First-principles data

Within r2SCAN, the tetragonal In₂AgCa₃ (110) surface (P4/mmm, No. 123) (slab thickness = 5.2 Å) is found to have a specific surface energy of 0.64 J m-2.
Within r2SCAN, a neutral Zn-site vacancy (14-fold site) in monoclinic SnZn₈Cu₄ (C2/m, No. 12) (26-atom simulation cell) is found to have a mean outward NN displacement Δr around the defect of -0.040 Å and a largest displacement of a host atom of 0.602 Å.
Within r2SCAN, monoclinic In₂Ru₈Sc₅Hf (P2/m, No. 10) is found to have a D_calc of 9.140 g cm⁻³, a mean nearest-neighbour distance of 2.741 Å, a lattice parameter a of 7.816 Å, a cell length b of 4.531 Å, a c of 7.851 Å and an interaxial angle β in the conventional cell of 109.6 deg.
Within r2SCAN, Zr substituting for Nb in L12 NbRu3 (Pm-3m) (11.1% Zr) is found to have a lattice parameter a of 3.879 Å, an average distance from the dopant site to its 12 nearest neighbors of 2.789 Å and a relative change in volume per atom of 0.577 %.